DFT results

An arsenic atom occupying an oxygen lattice site (AsO) in monoclinic ZrO2 (space group P21/c) (O site, CN = 3 (Zr), d_avg = 2.09 Å, M = 1 μB (q = +6), 0 μB (q = +5), metastable at q = +6) was studied in DD-r2SCAN (remark: it has rearranged away from the named sites; one charge is never the lowest (negative U); an unsure charge correction; such values missed their lab check), where its E(q = +6, Req of q = +5) − E(q = +6, Req of q = +6) equals 1.11 eV, its S (q = +6, from the q = +5 geometry) equals 25, its ħω_eff, charge state q = +6, along the +6/+5 configuration coordinate equals 38 meV, its E(q = +5, Req of q = +6) − E(q = +5, Req of q = +5) equals 1.37 eV, its S (q = +5, from the q = +6 geometry) equals 31 and its ħω_eff, charge state q = +5, along the +6/+5 configuration coordinate equals 39 meV.
Within HISS, a substitutional germanium dopant complexed with an interstitial nitrogen atom (Ge_Si–N_i) in Si-I (total spin moment of 0 μB in the +1 charge state and 1 μB in the 0 charge state) (remark: such values missed their lab check) is found to have an E(q = +1, Req of q = 0) − E(q = +1, Req of q = +1) of 0.20 eV, a S (q = +1, from the q = 0 geometry) of 9.6, a ħω_eff, charge state q = +1, along the +1/0 configuration coordinate of 21 meV, an E(q = 0, Req of q = +1) − E(q = 0, Req of q = 0) of 0.11 eV, a S (q = 0, from the q = +1 geometry) of 4.6 and a ħω_eff, charge state q = 0, along the +1/0 configuration coordinate of 23 meV.
A technetium atom occupying a silicon lattice site (TcSi) in β-Si3N4 (total spin moment of 1 μB in the +2 charge state and 2 μB in the +1 charge state) was studied in DFT (r2SCAN) (remark: one charge would lose its carrier to a band; from an extrapolated curve; such values missed their lab check), where its E(q = +2, Req of q = +1) − E(q = +2, Req of q = +2) equals 0.58 eV and its S (q = +2, from the q = +1 geometry) equals 11.
Within hybrid DFT (HSE06), a beryllium atom occupying a gallium lattice site complexed with a vacancy on the gallium sublattice (BeGa–VGa) in zincblende GaAs (total spin moment of 2 μB in the -2 charge state and 1 μB in the -3 charge state) (remark: the pair isn't bound at some charges; such values missed their lab check) is found to have an E(q = -2, Req of q = -3) − E(q = -2, Req of q = -2) of 0.13 eV, a S (q = -2, from the q = -3 geometry) of 11, a ħω_eff, charge state q = -2, along the -2/-3 configuration coordinate of 11 meV, an E(q = -3, Req of q = -2) − E(q = -3, Req of q = -3) of 0.22 eV, a S (q = -3, from the q = -2 geometry) of 16 and a ħω_eff, charge state q = -3, along the -2/-3 configuration coordinate of 13 meV.
Within DD-r2SCAN, a tungsten atom occupying a hafnium lattice site complexed with an interstitial hydrogen atom (W_Hf–H_i) in m-HfO2 (M_tot = 2 μ_B at q = -1, M_tot = 1 μ_B at q = -2, metastable state at q = -2) (remark: from an extrapolated curve; such values missed their lab check) is found to have an E(q = -2, Req of q = -1) − E(q = -2, Req of q = -2) of 1.11 eV and a S (q = -2, from the q = -1 geometry) of 40.
Within hybrid DFT (HSE06), a vacancy on the carbon sublattice complexed with an interstitial hydrogen atom (V_C–H_i) in 4H-SiC (space group P63mc) (quasi-cubic C site, spin moment 0 μB in charge state +1 and 1 μB in charge state 0) (remark: such values missed their lab check) is found to have an E(q = +1, Req of q = 0) − E(q = +1, Req of q = +1) of 0.44 eV, a S (q = +1, from the q = 0 geometry) of 7.9, a ħω_eff, charge state q = +1, along the +1/0 configuration coordinate of 49 meV, an E(q = 0, Req of q = +1) − E(q = 0, Req of q = 0) of 0.43 eV, a S (q = 0, from the q = +1 geometry) of 7.6 and a ħω_eff, charge state q = 0, along the +1/0 configuration coordinate of 49 meV.
Within hybrid DFT (HSE06), a phosphorus atom occupying an aluminum lattice site (PAl) in wurtzite AlN (space group P63mc) (total spin moment of 0 μB in the 0 charge state and 1 μB in the -1 charge state) (remark: one charge is never the lowest (negative U); from an extrapolated curve; such values missed their lab check) is found to have an E(q = -1, Req of q = 0) − E(q = -1, Req of q = -1) of 1.59 eV and a S (q = -1, from the q = 0 geometry) of 39.
Within DFT (r2SCAN), a mercury atom occupying an aluminum lattice site (HgAl) in α-Al2O3 (space group R-3c) (total spin moment of 2 μB in the +1 charge state and 1 μB in the 0 charge state) (remark: such values missed their lab check) is found to have an E(q = +1, Req of q = 0) − E(q = +1, Req of q = +1) of 0.85 eV, a S (q = +1, from the q = 0 geometry) of 18, a ħω_eff, charge state q = +1, along the +1/0 configuration coordinate of 31 meV, an E(q = 0, Req of q = +1) − E(q = 0, Req of q = 0) of 0.92 eV, a S (q = 0, from the q = +1 geometry) of 20 and a ħω_eff, charge state q = 0, along the +1/0 configuration coordinate of 32 meV.
Within DD-r2SCAN, a zirconium atom occupying a silicon lattice site complexed with interstitial oxygen (Zr_Si–O_i) in alpha-quartz SiO2 (M_tot = 1 μ_B at q = -1, M_tot = 0 μ_B at q = -2, metastable state at q = -2) (remark: such values missed their lab check) is found to have an E(q = -1, Req of q = -2) − E(q = -1, Req of q = -1) of 2.50 eV and an E(q = -2, Req of q = -1) − E(q = -2, Req of q = -2) of 2.53 eV.
Within HISS, a strontium atom occupying a gallium lattice site (SrGa) in beta-Ga2O3 (Ga site, CN = 6 (O), d_avg = 2.00 Å, M = 2 μB (q = +1), 1 μB (q = 0), metastable at q = 0) (remark: the same atoms are lower as another defect; such values missed their lab check) is found to have an E(q = +1, Req of q = 0) − E(q = +1, Req of q = +1) of 1.28 eV, a S (q = +1, from the q = 0 geometry) of 38, a ħω_eff, charge state q = +1, along the +1/0 configuration coordinate of 29 meV, an E(q = 0, Req of q = +1) − E(q = 0, Req of q = 0) of 1.50 eV, a S (q = 0, from the q = +1 geometry) of 38 and a ħω_eff, charge state q = 0, along the +1/0 configuration coordinate of 35 meV.
Within DFT (r2SCAN), interstitial N in HfZrO4 (space group Pc) (net spin 0 μB at charge +3 and 1 μB at charge +2, in a metastable form at charge +2) (remark: from an extrapolated curve; such values missed their lab check) is found to have an E(q = +2, Req of q = +3) − E(q = +2, Req of q = +2) of 4.24 eV.
A gold atom occupying an indium lattice site (AuIn) in bixbyite In2O3 (space group Ia-3) (6-coordinate In site, mean In–O bond length 2.18 Å, spin-only moments 0 μB (charge +2) and 1 μB (charge +1)) was studied in DFT (r2SCAN) (remark: one charge is never the lowest (negative U); from an extrapolated curve; such values missed their lab check), where its E(q = +1, Req of q = +2) − E(q = +1, Req of q = +1) equals 1.11 eV and its S (q = +1, from the q = +2 geometry) equals 28.